Calculated properties

[r2SCAN meta-GGA] VW₂GeSi₅(010) slab [Fmm2], 6.8 Å thick film: surface energy per unit area = 2.43 J m-2
[DFT-LDA] NaSO4 [P-1], (001) surface, 17.3 Å film (remark: doubtful: it includes the strain energy of another functional's geometry): surface energy per unit area = 0.35 J m-2
[r2SCAN meta-GGA] Mg2PtPd3 [Cmmm], (010) surface, 18.2 Å film: surface energy per unit area = 1.44 J m-2
[DFT (PBEsol)] SrSiAs2O8 [C2/m], (100) surface, 7.9 Å film: surface energy per unit area = 1.85 J m-2
[MACE-MPA-0 (machine-learned potential)] Ag3Sn [Imm2], (100) surface, 7.8 Å film: surface energy per unit area = 0.58 J m-2
[DFT (PBEsol)] TiTaCu [P4/nmm], (100) surface, 4.8 Å film: surface energy per unit area = 2.38 J m-2
[SOGGA] Mg₂Cd₃S₅(100) slab [I-4m2], 6.1 Å thick film (remark: doubtful: it includes the strain energy of another functional's geometry): surface energy per unit area = 0.54 J m-2
[AM05] KCaSbI₆(11-20) slab [P312], 3.9 Å thick film (remark: doubtful: it includes the strain energy of another functional's geometry): surface energy per unit area = 0.13 J m-2
[PET-MAD-S 1.6 (machine-learned potential)] LaAl₂Ge₂(11-20) slab [P-3m1], 6.4 Å thick film: surface energy per unit area = 1.03 J m-2
[DFT (PBEsol)] TiFeCoSn(110) slab [F-43m], 8.5 Å thick film (remark: doubtful): surface energy per unit area = 1.92 J m-2
[r²SCAN+D3(BJ)-ATM] TaO2 [P21/c], (010) surface, 9.6 Å film: surface energy per unit area = 1.48 J m-2
[PET-MAD-S 1.6 (machine-learned potential)] HfWSi₂C₄(11-20) slab [P3m1], 4.8 Å thick film: surface energy per unit area = 2.08 J m-2
[MS1] HfNi₂As₂(11-20) slab [P-3m1], 5.9 Å thick film (remark: doubtful: it includes the strain energy of another functional's geometry): surface energy per unit area = 1.35 J m-2
[HISS] Ti₂Se(001) slab [C2/m], 9.1 Å thick film (remark: doubtful: it includes the strain energy of another functional's geometry): surface energy per unit area = 0.78 J m-2
[r2SCAN meta-GGA] V₂CoNi₂Si₄(11-20) slab [P3m1], 3.8 Å thick film: surface energy per unit area = 1.71 J m-2
[DFT (PBEsol)] ScAgAs₂(100) slab [P4/nmm], 9.6 Å thick film: surface energy per unit area = 1.20 J m-2
[DFT (PBEsol)] MgHg₂Zn₂Te₅(100) slab [I-4m2], 4.5 Å thick film: surface energy per unit area = 0.22 J m-2
[HISS] CuHgSI(010) slab [Pna2₁], 12.5 Å thick film (remark: doubtful: it includes the strain energy of another functional's geometry): surface energy per unit area = 0.26 J m-2
[PET-OMat-S (machine-learned potential)] NdFe₂Si₂(101) slab [I4/mmm], 7.3 Å thick film: surface energy per unit area = 1.91 J m-2
[DFT (PBEsol)] SrGaAlSe₄(101) slab [P4/nbm], 12.0 Å thick film: surface energy per unit area = 0.62 J m-2
[SevenNet-l3i5 (machine-learned potential)] La₂OSe₂(100) slab [Cmc2₁], 6.2 Å thick film: surface energy per unit area = 0.77 J m-2
[r2SCAN meta-GGA] Ba2CaReO6 [I4/m], (100) surface, 8.8 Å film: surface energy per unit area = 1.09 J m-2
[r2SCAN meta-GGA] MgHgS₂(010) slab [Cm], 5.7 Å thick film: surface energy per unit area = 0.39 J m-2
[MS1] BaAgVTe₃(001) slab [P2₁/m], 9.5 Å thick film (remark: doubtful: it includes the strain energy of another functional's geometry): surface energy per unit area = 0.32 J m-2
[HSE06 hybrid DFT] Y₂Zr₂N₃(001) slab [C2/m], 11.1 Å thick film (remark: doubtful: it includes the strain energy of another functional's geometry): surface energy per unit area = 1.81 J m-2
[HSE06 hybrid DFT] IrRhZn4Si2 [P-6m2], (11-20) surface, 4.0 Å film (remark: doubtful: it includes the strain energy of another functional's geometry): surface energy per unit area = 1.61 J m-2
[DFT (PBEsol)] CoCu₈(110) slab [I4/mmm], 10.6 Å thick film: surface energy per unit area = 1.81 J m-2
[AM05] Sr₂HgGe(110) slab [Fm-3m], 10.9 Å thick film (remark: doubtful: it includes the strain energy of another functional's geometry): surface energy per unit area = 0.75 J m-2
[DFT (PBEsol)] Ta₈Ru(110) slab [I4/mmm], 6.9 Å thick film: surface energy per unit area = 2.85 J m-2
[MACE-MPA-0 (machine-learned potential)] Mg5Sc3 [I4/mmm], (100) surface, 7.5 Å film: surface energy per unit area = 0.93 J m-2
[MACE-MPA-0 (machine-learned potential)] BaAu₆Ge(10-10) slab [R-3m], 9.8 Å thick film: surface energy per unit area = 0.49 J m-2
[DFT-LDA] CdZn₃S₂Se₂(010) slab [Cm], 5.9 Å thick film (remark: doubtful: it includes the strain energy of another functional's geometry): surface energy per unit area = 0.65 J m-2